Relaxed structures from a DFT study of B substituting for Si at the coincidence interface of Pnma NiSi(010) with Ta-terminated WC-type TaN(0001)

They can include metastable forms and reference structures, such as a clean host or a free molecule. Learned potentials proposed many of the starting structures, and made any amorphous part.

A slab (BN57Ni72Si71Ta76), relaxed in r2SCAN with the first 58 atoms held:
277
Lattice="5.1101 5.5699 0 -15.3303 11.1397 0 0 0 34.4" pbc="T T F"
N -0.074 0.085 13.691
N -1.903 2.437 13.698
N 1.021 2.714 13.693
N -3.801 4.75 13.738
N -0.84 5.051 13.725
N 2.139 5.364 13.677
N 0.242 7.666 13.691
N -10.554 9.184 13.733
N -7.588 9.476 13.725
N -4.634 9.766 13.745
N -12.416 11.509 13.699
N -9.488 11.824 13.68
N -6.497 12.125 13.7
N -11.359 14.149 13.678
N -8.415 14.457 13.674
N -8.675 6.841 13.757
N -5.695 7.109 13.754
N -2.747 7.384 13.77
N -1.7 10.045 13.775
Ta 0.819 4.392 15.137
Ta 1.862 7.042 15.098
Ta -7.904 11.197 15.1
Ta -12.706 13.131 15.128
Ta -9.766 13.466 15.105
Ta -6.839 13.784 15.136
Ta -0.34 1.745 15.156
Ta -2.147 4.115 15.248
Ta 3.726 4.629 15.182
Ta -7.13 6.185 15.24
Ta -4.139 6.348 15.224
Ta -1.116 6.737 15.195
Ta -8.928 8.512 15.241
Ta -5.986 8.781 15.188
Ta -3.072 9.076 15.245
Ta -0.087 9.301 15.15
Ta -13.846 10.562 15.159
Ta -10.824 10.837 15.226
Ta -4.951 11.445 15.183
Si 2.403 5.701 17.246
Ni -6.505 12.171 17.19
Ni 1.123 1.718 17.268
Si -0.159 3.743 17.339
Ni 0.737 7.537 17.307
Si -10.601 8.76 17.346
Si -7.922 10.109 17.319
Si -12.514 11.301 17.301
Si -9.82 14.911 17.269
Ni -1.857 2.303 17.388
Si -2.525 5.937 17.367
Si -5.017 9.732 17.426
Si -2.6 10.581 17.409
Ni -8.991 12.522 17.361
Ni -11.563 13.456 17.361
Si -5.064 4.278 17.529
Ni -9.11 6.964 17.486
Ni -4.237 7.472 17.526
Ni -6.747 7.99 17.485
Ni -1.676 8.162 17.463
Ta -0.317 1.745 6.504
Ta -5.16 3.797 6.535
Ta -2.203 4.093 6.523
Ta 0.757 4.385 6.508
Ta 3.72 4.674 6.5
Ta -7.036 6.135 6.544
Ta -4.082 6.434 6.542
Ta -1.127 6.73 6.529
Ta 1.832 7.024 6.513
Ta -8.913 8.476 6.53
Ta -5.958 8.771 6.54
Ta -3.004 9.069 6.545
Ta -13.758 10.533 6.502
Ta -10.797 10.822 6.51
Ta -7.837 11.113 6.52
Ta -4.88 11.408 6.535
Ta -12.685 13.173 6.5
Ta -9.722 13.462 6.503
Ta -6.761 13.753 6.514
N -0.049 0.083 7.969
N -1.935 2.432 7.981
N 1.026 2.723 7.972
N -3.819 4.775 8.005
N -0.861 5.069 7.99
N 2.1 5.362 7.974
N -8.652 6.82 8.007
N -5.698 7.114 8.015
N -2.743 7.412 8.011
N 0.214 7.707 7.996
N -10.532 9.165 7.986
N -7.575 9.456 7.999
N -4.619 9.752 8.011
N -1.666 10.049 8.014
N -12.418 11.513 7.971
N -9.458 11.803 7.978
N -6.498 12.096 7.991
N -11.344 14.153 7.967
N -8.382 14.444 7.973
Ta -0.329 1.746 9.38
Ta -5.173 3.797 9.415
Ta -2.214 4.091 9.402
Ta 0.746 4.385 9.385
Ta 3.705 4.677 9.376
Ta -7.054 6.139 9.427
Ta -4.097 6.434 9.424
Ta -1.139 6.729 9.409
Ta 1.821 7.023 9.388
Ta -8.934 8.484 9.41
Ta -5.976 8.777 9.421
Ta -3.021 9.071 9.428
Ta -13.776 10.539 9.378
Ta -10.817 10.83 9.388
Ta -7.858 11.123 9.395
Ta -4.899 11.416 9.414
Ta -12.701 13.177 9.376
Ta -9.742 13.469 9.377
Ta -6.782 13.762 9.391
N -0.055 0.083 10.825
N -1.933 2.433 10.836
N 1.021 2.723 10.825
N 2.099 5.359 10.825
N -10.544 9.173 10.845
N -12.426 11.514 10.828
N -9.472 11.806 10.831
N -6.507 12.104 10.843
N -11.352 14.155 10.82
N -8.393 14.45 10.824
N -3.821 4.771 10.867
N -0.863 5.066 10.851
N -8.66 6.827 10.871
N -5.705 7.114 10.878
N -2.748 7.409 10.877
N 0.211 7.704 10.851
N -7.586 9.46 10.856
N -4.627 9.754 10.873
N -1.673 10.048 10.881
Ta -0.326 1.746 12.269
Ta -5.168 3.787 12.303
Ta -2.205 4.087 12.304
Ta 0.754 4.381 12.273
Ta 3.706 4.676 12.267
Ta -7.055 6.138 12.331
Ta -4.094 6.426 12.326
Ta -1.135 6.72 12.303
Ta 1.833 7.02 12.264
Ta -8.935 8.492 12.311
Ta -5.978 8.777 12.313
Ta -3.019 9.066 12.332
Ta -13.778 10.54 12.27
Ta -10.822 10.831 12.289
Ta -7.862 11.127 12.272
Ta -4.901 11.421 12.306
Ta -12.703 13.176 12.261
Ta -9.748 13.473 12.254
Ta -6.784 13.772 12.279
Si -0.544 1.043 18.797
Ni 3.729 4.466 18.803
Si 2.022 2.967 18.878
Ni -14.122 10.646 18.918
Si -7.943 13.869 18.874
Si -3.301 3.032 19.005
Ni -1.587 4.528 19
Ni 0.967 5.102 18.952
Si -0.667 6.724 18.981
Ni -11.55 10.014 19.032
Si -10.633 12.148 18.978
Ni -4.058 5.285 19.207
Si -5.772 6.782 19.164
Si -8.233 8.361 19.193
Si -3.166 8.549 19.212
Ni -6.534 10.024 19.184
Si -5.618 12.214 19.246
Ni -1.458 10.092 19.285
Ni -8.994 10.621 19.267
Ni -3.978 10.707 19.326
Ni 1.032 1.64 20.541
Ni -1.583 2.315 20.506
Si 2.675 5.691 20.502
Ni -11.699 13.499 20.535
Si 0.103 3.811 20.587
Si -12.57 11.302 20.627
Si -10.002 14.993 20.557
Ni 0.977 7.239 20.661
Ni -9.126 12.823 20.695
Si -4.964 3.88 20.829
Si -2.41 5.784 20.761
Ni -1.546 7.944 20.803
Si -10.064 9.405 20.793
Ni -6.625 13.491 20.825
Si -7.489 5.769 20.933
Ni -9.191 7.243 20.949
Ni -4.109 7.276 20.878
Ni -6.646 7.941 20.95
Si -4.991 9.462 20.922
Si -7.448 11.289 20.862
Si -0.604 1.053 22.177
Si 1.988 2.911 22.193
Ni 3.659 4.441 22.186
Ni 1.097 5.098 22.241
Si -3.124 2.919 22.303
Ni -1.444 4.433 22.307
Ni -14.223 10.718 22.258
Si -10.797 12.266 22.294
Si -0.567 6.628 22.385
Ni -11.672 10.059 22.393
Ni -9.12 10.742 22.418
Si -8.248 14.116 22.386
Ni -3.981 5.126 22.469
Si -3.106 8.53 22.515
Ni -1.419 10.027 22.549
Si -5.662 6.64 22.566
Si -8.225 8.568 22.568
Ni -6.54 10.065 22.616
Ni -3.992 10.719 22.584
Si -5.701 12.259 22.568
Ni 0.995 1.659 23.877
Ni -1.524 2.3 23.876
Si 0.157 3.81 23.916
Si 2.685 5.628 23.902
Ni -11.808 13.53 23.913
Si -10.12 15.051 23.931
Ni 1.058 7.195 23.98
Si -12.607 11.347 23.997
Ni -9.238 12.904 24.049
Si -2.346 5.699 24.065
Ni -1.461 7.894 24.122
Si -10.13 9.511 24.119
Si -4.889 3.846 24.17
Ni -4.015 7.215 24.169
Ni -9.172 7.274 24.18
Ni -6.6 7.894 24.239
Si -4.901 9.405 24.244
Si -7.584 11.383 24.169
Ni -6.702 13.576 24.176
Si -7.473 5.717 24.266
Si -0.687 0.991 25.493
Ni -14.241 10.761 25.522
Si -2.946 2.822 25.603
Ni -1.34 4.428 25.606
Ni 3.566 4.397 25.598
Ni 1.128 4.998 25.568
Si 1.828 2.746 25.739
Si -0.436 6.574 25.748
Ni -6.534 10.058 25.703
Ni -9.184 10.821 25.72
Si -5.693 12.2 25.712
Si -10.805 12.467 25.663
Si -3.015 8.543 25.784
Si -8.297 8.7 25.772
Ni -11.752 10.204 25.802
Ni -3.879 5.041 25.875
Si -5.564 6.573 25.88
Ni -1.291 10 25.91
Ni -3.987 10.734 25.884
Si -8.438 14.184 25.912
Ni -6.612 13.604 27.122
Ni 1.363 7.028 27.214
Ni -6.673 7.998 27.163
Ni 0.613 1.307 27.319
Ni -3.981 7.292 27.319
Ni -9.271 7.399 27.273
Ni -1.383 7.787 27.328
Ni -11.819 13.778 27.33
Si -0.003 3.608 27.427
Si -2.265 5.78 27.436
Si -10.074 9.52 27.445
Si -12.674 11.59 27.359
Si -10.273 15.634 27.436
Si -4.743 3.548 27.477
Si -7.502 6.001 27.467
B -9.77 13.638 27.493
Si 2.211 4.779 27.613
Si -5.054 9.377 27.646
Ni -2.451 3.591 27.7
Ni -6.131 11.328 27.748
Si -8.237 12.109 27.674
Ni -10.436 11.715 27.767
Si -1.579 1.468 27.852
Ni -2.894 9.518 27.866

A slab (BN57Ni72Si71Ta76), relaxed in r2SCAN with the first 58 atoms held:
277
Lattice="5.1101 5.5699 0 -15.3303 11.1397 0 0 0 34.4" pbc="T T F"
N -0.074 0.085 13.691
N -1.903 2.437 13.698
N 1.021 2.714 13.693
N -3.801 4.75 13.738
N -0.84 5.051 13.725
N 2.139 5.364 13.677
N 0.242 7.666 13.691
N -10.554 9.184 13.733
N -7.588 9.476 13.725
N -4.634 9.766 13.745
N -12.416 11.509 13.699
N -9.488 11.824 13.68
N -6.497 12.125 13.7
N -11.359 14.149 13.678
N -8.415 14.457 13.674
N -8.675 6.841 13.757
N -5.695 7.109 13.754
N -2.747 7.384 13.77
N -1.7 10.045 13.775
Ta 0.819 4.392 15.137
Ta 1.862 7.042 15.098
Ta -7.904 11.197 15.1
Ta -12.706 13.131 15.128
Ta -9.766 13.466 15.105
Ta -6.839 13.784 15.136
Ta -0.34 1.745 15.156
Ta -2.147 4.115 15.248
Ta 3.726 4.629 15.182
Ta -7.13 6.185 15.24
Ta -4.139 6.348 15.224
Ta -1.116 6.737 15.195
Ta -8.928 8.512 15.241
Ta -5.986 8.781 15.188
Ta -3.072 9.076 15.245
Ta -0.087 9.301 15.15
Ta -13.846 10.562 15.159
Ta -10.824 10.837 15.226
Ta -4.951 11.445 15.183
Si 2.403 5.701 17.246
Ni -6.505 12.171 17.19
Ni 1.123 1.718 17.268
Si -0.159 3.743 17.339
Ni 0.737 7.537 17.307
Si -10.601 8.76 17.346
Si -7.922 10.109 17.319
Si -12.514 11.301 17.301
Si -9.82 14.911 17.269
Ni -1.857 2.303 17.388
Si -2.525 5.937 17.367
Si -5.017 9.732 17.426
Si -2.6 10.581 17.409
Ni -8.991 12.522 17.361
Ni -11.563 13.456 17.361
Si -5.064 4.278 17.529
Ni -9.11 6.964 17.486
Ni -4.237 7.472 17.526
Ni -6.747 7.99 17.485
Ni -1.676 8.162 17.463
Ta -0.317 1.745 6.504
Ta -5.16 3.797 6.535
Ta -2.203 4.093 6.522
Ta 0.757 4.385 6.508
Ta 3.72 4.674 6.5
Ta -7.036 6.135 6.544
Ta -4.082 6.434 6.542
Ta -1.127 6.73 6.529
Ta 1.832 7.024 6.513
Ta -8.913 8.476 6.529
Ta -5.958 8.771 6.54
Ta -3.004 9.069 6.544
Ta -13.758 10.533 6.501
Ta -10.797 10.822 6.509
Ta -7.837 11.113 6.519
Ta -4.88 11.408 6.534
Ta -12.685 13.173 6.5
Ta -9.722 13.462 6.502
Ta -6.761 13.753 6.514
N -0.049 0.083 7.969
N -1.935 2.432 7.981
N 1.026 2.723 7.971
N -3.819 4.775 8.005
N -0.861 5.069 7.99
N 2.1 5.362 7.974
N -8.652 6.82 8.007
N -5.698 7.114 8.014
N -2.743 7.412 8.011
N 0.214 7.707 7.996
N -10.532 9.165 7.986
N -7.575 9.456 7.999
N -4.619 9.752 8.011
N -1.666 10.049 8.014
N -12.418 11.513 7.971
N -9.458 11.803 7.977
N -6.498 12.096 7.99
N -11.344 14.153 7.967
N -8.382 14.444 7.972
Ta -0.329 1.746 9.38
Ta -5.173 3.797 9.415
Ta -2.214 4.091 9.402
Ta 0.746 4.385 9.385
Ta 3.705 4.677 9.376
Ta -7.054 6.139 9.427
Ta -4.097 6.434 9.424
Ta -1.139 6.729 9.409
Ta 1.821 7.023 9.388
Ta -8.934 8.484 9.41
Ta -5.976 8.777 9.42
Ta -3.021 9.071 9.427
Ta -13.776 10.539 9.378
Ta -10.817 10.83 9.387
Ta -7.858 11.123 9.395
Ta -4.899 11.416 9.414
Ta -12.701 13.177 9.376
Ta -9.742 13.469 9.376
Ta -6.782 13.762 9.39
N -0.055 0.083 10.824
N -1.933 2.433 10.835
N 1.021 2.723 10.825
N 2.099 5.359 10.825
N -10.544 9.173 10.845
N -12.426 11.514 10.828
N -9.472 11.806 10.831
N -6.507 12.104 10.843
N -11.352 14.155 10.82
N -8.392 14.45 10.824
N -3.821 4.771 10.867
N -0.863 5.066 10.851
N -8.66 6.827 10.871
N -5.705 7.114 10.878
N -2.748 7.409 10.877
N 0.211 7.704 10.851
N -7.586 9.46 10.856
N -4.627 9.754 10.873
N -1.673 10.048 10.881
Ta -0.326 1.746 12.269
Ta -5.168 3.787 12.303
Ta -2.205 4.087 12.304
Ta 0.754 4.381 12.273
Ta 3.706 4.676 12.267
Ta -7.055 6.138 12.331
Ta -4.094 6.426 12.326
Ta -1.135 6.72 12.303
Ta 1.833 7.02 12.264
Ta -8.935 8.492 12.311
Ta -5.978 8.777 12.313
Ta -3.019 9.066 12.332
Ta -13.778 10.54 12.27
Ta -10.822 10.831 12.289
Ta -7.861 11.127 12.272
Ta -4.901 11.421 12.305
Ta -12.703 13.176 12.261
Ta -9.748 13.473 12.253
Ta -6.784 13.772 12.279
Si -0.545 1.051 18.802
Ni 3.73 4.472 18.801
Si 2.022 2.974 18.875
Ni 0.964 5.107 18.95
Ni -14.125 10.655 18.91
Si -7.931 13.866 18.863
Si -3.301 3.029 19.011
Ni -1.59 4.528 19.001
Si -0.673 6.728 18.991
Ni -11.55 10.017 19.029
Si -10.633 12.15 18.977
Ni -4.061 5.276 19.213
Si -5.773 6.771 19.16
Si -8.23 8.357 19.191
Si -3.163 8.537 19.219
Ni -6.528 10.012 19.182
Si -5.61 12.199 19.242
Ni -1.458 10.084 19.288
Ni -8.993 10.62 19.263
Ni -3.972 10.694 19.325
Ni 1.033 1.654 20.543
Ni -1.58 2.32 20.515
Si 2.679 5.698 20.505
Ni -11.699 13.511 20.533
Si 0.107 3.82 20.591
Si -12.572 11.319 20.609
Si -10.005 15.006 20.551
Ni 0.976 7.236 20.666
Ni -9.122 12.83 20.68
Si -4.976 3.874 20.847
Si -2.421 5.769 20.772
Ni -1.558 7.936 20.822
Si -10.055 9.388 20.778
Si -7.446 11.285 20.847
Ni -6.62 13.482 20.813
Si -7.491 5.752 20.945
Ni -9.183 7.227 20.94
Ni -4.114 7.268 20.884
Ni -6.641 7.93 20.939
Si -4.978 9.456 20.934
Si -0.591 1.077 22.195
Si 1.999 2.923 22.202
Ni 3.667 4.459 22.194
Ni -14.214 10.739 22.25
Si -3.128 2.906 22.317
Ni -1.442 4.412 22.308
Ni 1.11 5.102 22.251
Si -10.793 12.275 22.278
Si -8.247 14.142 22.347
Si -0.569 6.597 22.378
Ni -11.665 10.07 22.359
Ni -9.119 10.737 22.38
Ni -3.995 5.117 22.487
Si -5.69 12.219 22.535
Si -5.664 6.646 22.586
Si -8.216 8.543 22.564
Si -3.133 8.507 22.553
Ni -6.542 10.041 22.599
Ni -1.443 10.026 22.576
Ni -3.986 10.702 22.626
Ni 1.021 1.694 23.9
Ni -1.514 2.317 23.898
Si 0.17 3.841 23.948
Si 2.698 5.642 23.921
Ni -11.782 13.545 23.923
Si -10.101 15.081 23.932
Ni 1.053 7.183 23.999
Si -12.594 11.369 23.973
Ni -9.234 12.902 23.98
Si -4.966 3.812 24.148
Si -2.352 5.699 24.062
Ni -1.485 7.852 24.084
Si -10.117 9.488 24.059
Si -7.593 11.369 24.134
Ni -6.684 13.552 24.108
Ni -9.202 7.266 24.158
Ni -4.055 7.217 24.262
Ni -6.609 7.882 24.267
Si -4.95 9.412 24.271
Si -7.399 5.732 24.353
Si -0.642 1.009 25.496
Ni -14.19 10.782 25.536
Si -2.976 2.886 25.588
Ni 3.609 4.413 25.602
Ni -1.34 4.462 25.622
Ni 1.137 5.033 25.617
B -5.518 6.442 25.584
Ni -3.991 5.045 25.735
Si -2.958 8.685 25.747
Ni -11.704 10.211 25.743
Ni -9.187 10.786 25.677
Si -10.726 12.47 25.661
Si -8.301 14.229 25.662
Si 1.923 2.783 25.775
Si -0.445 6.624 25.794
Si -8.386 8.673 25.769
Ni -6.641 10.043 25.763
Ni -3.98 10.8 25.776
Si -5.782 12.214 25.764
Ni -6.495 4.787 26.348
Ni -6.826 7.368 26.77
Ni -4.219 7.189 26.903
Ni 1.401 7.086 27.22
Ni 0.73 1.377 27.295
Si -2.397 5.862 27.315
Ni -9.413 7.476 27.283
Ni -1.486 7.915 27.287
Ni -6.84 13.542 27.279
Ni -11.585 13.801 27.337
Si -4.731 3.603 27.442
Si 0.056 3.648 27.405
Si -12.516 11.655 27.351
Si -10.226 9.51 27.497
Si -7.859 11.462 27.517
Si -10.322 15.867 27.499
Si 2.314 4.84 27.613
Si -5.562 8.937 27.641
Ni -2.425 3.651 27.698
Si -1.505 1.529 27.81
Ni -5.652 11.114 27.818
Ni -10.216 11.708 27.776
Si -8.059 5.877 27.92
Ni -3.41 9.36 27.865
Si -9.179 13.72 27.885

A slab (BN57Ni72Si71Ta76), relaxed in r2SCAN with the first 58 atoms held:
277
Lattice="5.1101 5.5699 0 -15.3303 11.1397 0 0 0 34.4" pbc="T T F"
N -0.074 0.085 13.691
N -1.903 2.437 13.698
N 1.021 2.714 13.693
N -3.801 4.75 13.738
N -0.84 5.051 13.725
N 2.139 5.364 13.677
N 0.242 7.666 13.691
N -10.554 9.184 13.733
N -7.588 9.476 13.725
N -4.634 9.766 13.745
N -12.416 11.509 13.699
N -9.488 11.824 13.68
N -6.497 12.125 13.7
N -11.359 14.149 13.678
N -8.415 14.457 13.674
N -8.675 6.841 13.757
N -5.695 7.109 13.754
N -2.747 7.384 13.77
N -1.7 10.045 13.775
Ta 0.819 4.392 15.137
Ta 1.862 7.042 15.098
Ta -7.904 11.197 15.1
Ta -12.706 13.131 15.128
Ta -9.766 13.466 15.105
Ta -6.839 13.784 15.136
Ta -0.34 1.745 15.156
Ta -2.147 4.115 15.248
Ta 3.726 4.629 15.182
Ta -7.13 6.185 15.24
Ta -4.139 6.348 15.224
Ta -1.116 6.737 15.195
Ta -8.928 8.512 15.241
Ta -5.986 8.781 15.188
Ta -3.072 9.076 15.245
Ta -0.087 9.301 15.15
Ta -13.846 10.562 15.159
Ta -10.824 10.837 15.226
Ta -4.951 11.445 15.183
Si 2.403 5.701 17.246
Ni -6.505 12.171 17.19
Ni 1.123 1.718 17.268
Si -0.159 3.743 17.339
Ni 0.737 7.537 17.307
Si -10.601 8.76 17.346
Si -7.922 10.109 17.319
Si -12.514 11.301 17.301
Si -9.82 14.911 17.269
Ni -1.857 2.303 17.388
Si -2.525 5.937 17.367
Si -5.017 9.732 17.426
Si -2.6 10.581 17.409
Ni -8.991 12.522 17.361
Ni -11.563 13.456 17.361
Si -5.064 4.278 17.529
Ni -9.11 6.964 17.486
Ni -4.237 7.472 17.526
Ni -6.747 7.99 17.485
Ni -1.676 8.162 17.463
Ta -0.317 1.745 6.504
Ta -5.16 3.797 6.535
Ta -2.203 4.093 6.522
Ta 0.757 4.385 6.508
Ta 3.72 4.674 6.5
Ta -7.036 6.136 6.544
Ta -4.082 6.434 6.542
Ta -1.127 6.73 6.529
Ta 1.832 7.024 6.513
Ta -8.913 8.476 6.529
Ta -5.958 8.771 6.54
Ta -3.004 9.069 6.544
Ta -13.758 10.533 6.501
Ta -10.797 10.822 6.509
Ta -7.837 11.113 6.519
Ta -4.88 11.408 6.535
Ta -12.685 13.173 6.5
Ta -9.722 13.462 6.502
Ta -6.761 13.753 6.514
N -0.049 0.083 7.969
N -1.935 2.432 7.981
N 1.026 2.723 7.971
N -3.819 4.775 8.005
N -0.861 5.069 7.99
N 2.1 5.362 7.974
N -8.652 6.82 8.007
N -5.698 7.114 8.014
N -2.743 7.412 8.011
N 0.214 7.707 7.996
N -10.532 9.165 7.986
N -7.575 9.456 7.999
N -4.619 9.752 8.011
N -1.666 10.049 8.014
N -12.418 11.513 7.971
N -9.458 11.803 7.977
N -6.498 12.096 7.99
N -11.344 14.153 7.967
N -8.382 14.444 7.972
Ta -0.329 1.746 9.38
Ta -5.173 3.797 9.415
Ta -2.214 4.091 9.402
Ta 0.746 4.385 9.385
Ta 3.705 4.677 9.376
Ta -7.054 6.139 9.427
Ta -4.097 6.434 9.424
Ta -1.139 6.729 9.409
Ta 1.821 7.023 9.388
Ta -8.934 8.484 9.41
Ta -5.976 8.777 9.42
Ta -3.021 9.071 9.427
Ta -13.776 10.539 9.378
Ta -10.817 10.83 9.388
Ta -7.858 11.123 9.395
Ta -4.899 11.416 9.414
Ta -12.701 13.177 9.376
Ta -9.742 13.469 9.376
Ta -6.782 13.762 9.39
N -0.055 0.083 10.825
N -1.933 2.433 10.835
N 1.021 2.723 10.825
N 2.1 5.359 10.825
N -10.544 9.173 10.845
N -12.426 11.514 10.828
N -9.472 11.806 10.831
N -6.507 12.104 10.843
N -11.352 14.155 10.82
N -8.393 14.45 10.824
N -3.821 4.771 10.867
N -0.863 5.066 10.851
N -8.66 6.827 10.871
N -5.705 7.114 10.878
N -2.748 7.409 10.877
N 0.211 7.704 10.851
N -7.586 9.46 10.856
N -4.627 9.754 10.873
N -1.673 10.048 10.881
Ta -0.326 1.747 12.269
Ta -5.168 3.787 12.303
Ta -2.205 4.087 12.304
Ta 0.755 4.381 12.273
Ta 3.706 4.676 12.267
Ta -7.055 6.138 12.331
Ta -4.093 6.426 12.326
Ta -1.135 6.72 12.303
Ta 1.833 7.02 12.264
Ta -8.935 8.492 12.311
Ta -5.978 8.777 12.313
Ta -3.019 9.066 12.332
Ta -13.778 10.54 12.27
Ta -10.822 10.831 12.289
Ta -7.861 11.127 12.272
Ta -4.901 11.421 12.305
Ta -12.703 13.176 12.261
Ta -9.748 13.473 12.254
Ta -6.784 13.772 12.279
Si -0.546 1.055 18.812
Ni 3.726 4.474 18.812
Si 2.024 2.967 18.884
Ni -14.13 10.654 18.913
Si -7.928 13.861 18.861
Si -3.297 3.02 19.016
Ni -1.586 4.529 19.007
Ni 0.973 5.103 18.963
Si -0.661 6.726 18.991
Ni -11.556 10.018 19.029
Si -10.64 12.155 18.983
Ni -4.054 5.273 19.215
Si -5.768 6.768 19.157
Si -8.239 8.358 19.185
Si -3.161 8.534 19.218
Ni -6.537 10.006 19.181
Si -5.62 12.192 19.238
Ni -1.455 10.08 19.285
Ni -9.006 10.615 19.255
Ni -3.976 10.692 19.321
Ni -1.575 2.323 20.53
Si 2.684 5.694 20.525
Ni 1.032 1.654 20.556
Si 0.105 3.824 20.609
Si -12.579 11.313 20.616
Ni -11.702 13.507 20.557
Si -10.012 15.01 20.561
Ni 0.985 7.24 20.688
Ni -9.129 12.826 20.684
Si -4.967 3.873 20.84
Si -2.405 5.767 20.781
Ni -1.548 7.936 20.816
Si -10.063 9.388 20.78
Si -7.461 11.278 20.841
Ni -6.627 13.479 20.812
Si -7.49 5.752 20.931
Ni -9.193 7.222 20.925
Ni -4.111 7.262 20.884
Ni -6.652 7.923 20.935
Si -4.988 9.439 20.911
Si -0.582 1.072 22.207
Si 1.983 2.917 22.227
Ni 3.667 4.449 22.221
Si -3.111 2.927 22.325
Ni 1.101 5.102 22.269
Ni -14.212 10.731 22.268
Si -10.791 12.256 22.286
Si -8.25 14.136 22.345
Ni -1.43 4.439 22.359
Si -0.565 6.633 22.404
Ni -11.672 10.062 22.367
Ni -9.12 10.721 22.4
Ni -3.997 5.13 22.476
Si -3.125 8.521 22.529
Si -5.702 12.207 22.521
Si -5.683 6.647 22.58
Si -8.235 8.534 22.557
Ni -6.549 10.029 22.579
Ni -1.436 10.026 22.563
Ni -4.001 10.696 22.582
Ni 1.027 1.68 23.939
Ni -1.506 2.298 23.913
Si 2.668 5.645 23.912
Ni -11.772 13.529 23.912
Si 0.213 3.836 23.999
Ni 1.054 7.204 23.997
Si -12.611 11.338 24.011
Ni -9.211 12.887 23.986
Si -10.067 15.072 23.965
Si -2.375 5.731 24.063
Ni -1.473 7.904 24.134
Si -10.142 9.473 24.067
Si -7.564 11.349 24.145
Ni -6.684 13.54 24.104
Si -4.916 3.869 24.184
Ni -9.222 7.242 24.169
Ni -4.05 7.23 24.19
Si -7.514 5.708 24.281
Ni -6.64 7.899 24.268
Si -4.966 9.428 24.27
Ni 3.596 4.364 25.542
Si -0.66 1.027 25.56
Si -2.991 2.89 25.579
Ni -1.358 4.433 25.561
Ni -9.182 10.749 25.648
Ni -14.21 10.779 25.643
Si -10.737 12.401 25.616
Si -0.454 6.553 25.747
Si -8.296 14.215 25.681
Si 2 2.751 25.816
Ni 1.143 4.954 25.815
Si -3.041 8.549 25.789
Si -8.364 8.643 25.762
Ni -6.636 10.082 25.818
Ni -11.709 10.206 25.802
Si -5.778 12.249 25.786
Ni -3.905 5.065 25.884
Si -5.61 6.572 25.901
Ni -1.332 10.009 25.93
Ni -4.048 10.736 25.904
B 2.749 5.674 26.768
Ni 1.326 7.063 27.159
Ni -6.762 7.964 27.182
Ni 0.75 1.476 27.321
Ni -3.971 7.242 27.306
Ni -9.325 7.393 27.308
Ni -1.38 7.794 27.317
Ni -6.868 13.547 27.314
Ni -11.331 13.77 27.296
Si -0.099 3.641 27.361
Si -12.521 11.739 27.397
Si -4.771 3.592 27.493
Si -2.234 5.771 27.456
Si -7.572 5.975 27.526
Si -10.195 9.427 27.485
Si -7.968 11.454 27.53
Si -10.569 16.002 27.518
Si -5.065 9.251 27.581
Ni -2.477 3.603 27.692
Ni -10.246 11.619 27.744
Si -1.502 1.552 27.889
Ni -2.932 9.491 27.893
Ni -5.83 11.264 27.868
Si -9.132 13.647 27.971
